First-principles data

Li$_2$ZrN$_2$ [P-3m1], -1.5% axial strain in the [11-20] direction by PBEsol => V/N 9.9 Å3/atom